Simulation summary

amorphous SiO2 surface with an OH density of 4.1 nm⁻², reaction O-H* + MoOCl4 → O-MoOCl3* + HCl at a full inhibitor layer of ethanol (bound by EtOH + OH* → C2H5O* + H2O; 3.4 per nm²), 1.45 nm² cell, gas at 10 Pa by transition-state theory on HSE06-D3(BJ)//r2SCAN+rVV10 (remark: not checked against measurements; one patch of a glass that a learned potential made; the slab has a lower form; with estimated vibrations) => lg(k/s⁻¹) for the reaction starting from the adsorbed state, 400 °C -2.7
β-phase Si3N4(0001) covered by 6.0 OH and 6.0 NH per nm², reaction Ru(PhEt)(Et-chd) → Ru(PhEt)* + Et-chd (Ru(PhEt)(Et-chd) = (1-ethyl-1,4-cyclohexadiene)(ethylbenzene)ruthenium), 1.50 nm² cell, gas at 10 Pa by transition-state theory on HSE06-D3(BJ)//r2SCAN+rVV10 (remark: r2SCAN+rVV10 missed its lab check on sticking probabilities; a lower path may exist; from a constrained structure, not a true saddle; the slab has a lower form; with estimated vibrations) => lg(k/s⁻¹) for the reaction starting from the adsorbed state, 250 °C -13.7
bare ruthenium(0001), reaction Ru(acac)2(CO)2 → Ru(acac)(CO)2* + acac* (Ru(acac)2(CO)2 = bis(acetylacetonato)dicarbonylruthenium), 1.57 nm² cell, gas at 10 Pa by transition-state theory on rev-vdW-DF2//r2SCAN+rVV10 (remark: this method missed its lab check on sticking probabilities; a higher saddle may lie on the way; crowded by its periodic images; the adsorbed molecule has a nearly broken bond; with estimated vibrations) => lg(k/s⁻¹) for the reaction starting from the adsorbed state, 250 °C 6.0
bare tungsten(110), reaction Hf(NMe2)4 → Hf(NMe2)3* + NMe2* (Hf(NMe2)4 = tetrakis(dimethylamido)hafnium) at a full inhibitor layer of butanal (bound by butanal → C4H7O* + ½ H2; 4.0 per nm²), 1.48 nm² cell, gas at 10 Pa by transition-state theory on rev-vdW-DF2//r2SCAN+rVV10 (remark: not checked against measurements; a higher saddle may lie on the way; the inhibitors move aside, over an unknown barrier; with estimated vibrations) => lg(k/s⁻¹) for the reaction starting from the adsorbed state, 250 °C -24.1